DFT results

magnesium chromium fluoride MgCrF6 (P312, trigonal), neutral Cr self-interstitial, supercell size: 24 atoms / HSE06 / calculated widest gap near the Fermi level 4.392 eV / calculated gap between filled and empty levels 4.392 eV / net spin moment of the cell 12 μB / largest spin moment on one atom 2.594 μB